DFT results

According to PBE, SnSiGe₂O₈ (Imm2, orthorhombic) (remark: doubtful: it includes the strain energy of another functional's geometry) has a SiGeO₄–SnGeO₄ mixing energy (I41md endmembers as reference) of 35.52 meV atom⁻¹.